Calculated properties

Formula & System & Theory & Remark & Lower limit of lg(r_TiSi2(001)/r_SiO2) at 350 °C & Upper limit of lg(R_TiSi2(001)/R_SiO2) at T = 350 °C \\
\hline
clean C54 TiSi2(001) versus amorphous SiO2 with 4.1 OH groups per nm² & initial uptake of (cyclopentadienyl)tris(dimethylamido)hafnium with no inhibitor, P_prec = 10 Pa & transition-state theory on rev-vdW-DF2//r2SCAN+rVV10 (no better than guessing on published processes) & this method missed its lab check on sticking probabilities; first steps on ideal surfaces, not a film's selectivity; one patch of a glass that a learned potential made; the limits are for a further step that takes 1 s or no time; the slab has a lower form; this approach missed its lab check on selectivity; uptake on TiSi2(001) may be too high & -3.3 & 0.0 \\